Simulation summary

compound	space group	system	functional	remark	result
monoclinic CuAuK$_{4}$As$_{2}$	C2/m, monoclinic	Mg$_{\mathrm{Au}}$ defect, site fraction 1/4	r²SCAN+D3(BJ)	doubtful	net spin magnetic moment per cell 0.499 μ_B; maximum spin magnetic moment on a single atom 0.043 μ_B
monoclinic Ru$_{2}$Mo$_{2}$CN	Pm, monoclinic	neutral N$_{\mathrm{Ru}}$ defect (next to 2 C and 1 N), periodic cell with 36 atoms	HSEsol	-	average DOS within approximately ±0.4 eV of the Fermi level 0.407 states/eV per atom
monoclinic Mo$_{8}$Ti	C2/m, monoclinic	-	MACE-MPA-0 (machine-learned potential)	-	Hill-averaged shear modulus G$_{H}$ 104.7 GPa; E$_{VRH}$ 280.5 GPa; Poisson's ratio from the Hill-averaged bulk and shear moduli 0.340; polycrystalline longitudinal sound velocity 6.712 km/s; transverse wave speed c$_{T}$ in a polycrystalline solid 3.306 km/s; Debye temperature derived from elastic moduli 441.3 K
D022 NbAl3	I4/mmm	Cu substituting for Al (site 2 of 2), 1 in 27	AM05	doubtful: it includes the strain energy of another functional's geometry	ΔE$_{sub}$ 0.66 eV
(100)-oriented monoclinic AlNi$_{5}$Pt$_{6}$ surface	C2/m, monoclinic	12.9 Å thick	r2SCAN	doubtful: it includes the strain energy of another functional's geometry	surface formation energy 1.72 J m-2
(110)-oriented orthorhombic Pt$_{3}$Zr$_{2}$Si$_{4}$ surface	Cmce, orthorhombic	7.6 Å thick	PBEsol	-	surface formation energy 1.65 J m-2
tetragonal Cu$_{2}$Sc$_{2}$Sr$_{3}$O$_{5}$Se$_{2}$	I4/mmm, tetragonal	Bi$_{\mathrm{Se}}$ defect, site fraction 1/4	optPBE-vdW	doubtful: it includes the strain energy of another functional's geometry	ΔE$_{sub}$ 2.37 eV
(100)-oriented monoclinic Ga$_{6}$PAs$_{5}$ surface	C2, monoclinic	6.0 Å thick	LDA	-	ionization potential 5.19 eV
orthorhombic Sn$_{3}$CuAg$_{11}$Sb	Pmm2, orthorhombic	-	HSE12s	-	average DOS within approximately ±0.4 eV of the Fermi level 0.229 states/eV per atom
orthorhombic AlGa$_{5}$P$_{5}$Sb	Pmm2, orthorhombic	neutral Ga$_{\mathrm{P}}$ defect (site 2 of 5), 24-atom host supercell, chemical potentials taken from the elemental phases	r2SCAN	-	defect formation enthalpy ΔH$_{f}$ 2.64 eV
cubic niobium monoxide	Pm$\bar{3}$m, cubic	Fe$_{\mathrm{Nb}}$ defect, site fraction 1/12	r2SCAN	-	cell length a 4.201 Å; average distance from the impurity site to the 4 nearest atoms 2.105 Å; relative change in volume per atom -1.159 %
Tl5Br4I	C2/m	-	HSEsol	-	calculated energy gap 2.81 eV
(110)-oriented tetragonal Pt$_{2}$NbMg surface	P4/mmm, tetragonal	6.1 Å thick	HSE06	-	vacuum work function 4.37 eV
C15 TiCo2	Fd-3m	Hf substituting for Co, 1 in 16	LDA	doubtful: it includes the strain energy of another functional's geometry	ΔE$_{sub}$ 1.10 eV
monoclinic AlGa$_{6}$BP$_{4}$Sb$_{4}$	Cm, monoclinic	-	PET-OMAD-S (machine-learned potential)	-	polycrystalline longitudinal sound velocity 4.790 km/s; transverse wave speed c$_{T}$ in a polycrystalline solid 2.681 km/s; Debye temperature derived from elastic moduli 313.6 K
tetragonal W$_{3}$NbSi$_{8}$	P4/mmm, tetragonal	Sb$_{\mathrm{Si}}$ defect (site 4 of 4), site fraction 1/32	r²SCAN-L	-	average DOS within approximately ±0.4 eV of the Fermi level 0.197 states/eV per atom
La3Cr2N6	I4/mmm	(101) surface, 3.7 Å film	PBEsol+SOC	-	average DOS within approximately ±0.2 eV of the Fermi level 0.445 states/eV per atom; largest absolute orbital contribution to an atom's magnetic moment 0.038 μ_B
(100)-oriented orthorhombic Al$_{3}$PAs$_{2}$ surface	Cmc2$_{1}$, orthorhombic	11.9 Å thick	SevenNet-0 (machine-learned potential)	-	surface formation energy 0.58 J m-2
cubic VKCl$_{6}$	F$\bar{4}$3m, cubic	W$_{\mathrm{V}}$ defect, site fraction 1/4	r2SCAN	-	net spin magnetic moment per cell 1 μ_B; maximum spin magnetic moment on a single atom 0.339 μ_B
tetragonal Ni$_{3}$CuY$_{2}$Ge$_{4}$	P$\bar{4}$m2, tetragonal	neutral V$_{\mathrm{Ge}}$ defect (site 2 of 3), 30-atom host supercell, chemical potentials taken from the elemental phases	SevenNet-l3i5 (machine-learned potential)	-	defect formation enthalpy ΔH$_{f}$ 1.41 eV
(100)-oriented tetragonal TiLaSb$_{2}$ surface	P4/nmm, tetragonal	12.7 Å thick	r2SCAN	-	average DOS within approximately ±0.2 eV of the Fermi level 0.923 states/eV per atom
tetragonal Zn$_{4}$Ag$_{4}$TaSc$_{7}$	I4/mmm, tetragonal	middle one of the dopant pairs	r²SCAN+SOC	-	average DOS within approximately ±0.4 eV of the Fermi level 0.768 states/eV per atom
InGeS3	P-31m	sheet, 2 layers	r²SCAN+D3(BJ)	-	calculated direct gap E$_{g}$,dir 2.289 eV
(100)-oriented orthorhombic In$_{3}$AsS$_{2}$ surface	Immm, orthorhombic	7.9 Å thick	LDA	doubtful: it includes the strain energy of another functional's geometry	surface formation energy 0.58 J m-2
monoclinic ordered GaSe$_{0.75}$S$_{0.25}$	C2/m, monoclinic	P$_{\mathrm{S}}$ defect, site fraction 1/4	LDA	doubtful	net spin magnetic moment per cell 0.286 μ_B; maximum spin magnetic moment on a single atom 0.093 μ_B
orthorhombic Al$_{3}$Ga$_{4}$MgBa$_{2}$	C222, orthorhombic	In$_{\mathrm{Ga}}$ defect (site 3 of 3), site fraction 1/12	HSE06	-	average DOS within approximately ±0.4 eV of the Fermi level 0.252 states/eV per atom
triclinic CuScYS$_{2}$Te$_{2}$O$_{14}$	P1, triclinic	-	r2SCAN	doubtful: the cell and its end members may not have kept one structure	energy of mixing ΔE$_{mix}$ (reference states: Y$_{2}$CuS$_{2}$Te$_{2}$O$_{14}$ and Sc$_{2}$CuS$_{2}$Te$_{2}$O$_{14}$, both in space group P$\bar{1}$) 20.30 meV/atom
tetragonal ordered SrTa$_{0.5}$Nb$_{0.5}$NO$_{2}$	I4, tetragonal	-	TPSSh	-	cell volume per atom 13.3 Å3/atom
tetragonal Au$_{2}$Sr$_{4}$BaO$_{8}$	I4/mmm, tetragonal	-	SevenNet-l3i5+D3(BJ) (machine-learned potential)	-	Hill-averaged shear modulus G$_{H}$ 33.09 GPa; E$_{VRH}$ 88.09 GPa; elastic tensor component C$_{11}$ 141.8 GPa; elastic tensor component C$_{12}$ 105.2 GPa; elastic tensor component C$_{13}$ 33.07 GPa; elastic tensor component C$_{33}$ 161.4 GPa
scheelite-type barium tungstate	-	Ir$_{\mathrm{W}}$ defect, site fraction 1/4	LDA	doubtful: it includes the strain energy of another functional's geometry	ΔE$_{sub}$ 8.47 eV
rhombohedral AlLuMgO$_{4}$	R3m, rhombohedral	neutral V$_{\mathrm{O}}$ defect (next to 1 Al), 28-atom host supercell, chemical potentials taken from the elemental phases	r²SCAN+D4	-	defect formation enthalpy ΔH$_{f}$ 7.16 eV
(110)-oriented orthorhombic SnZrS$_{4}$ surface	Imma, orthorhombic	5.1 Å thick	r2SCAN	-	ionization potential 6.25 eV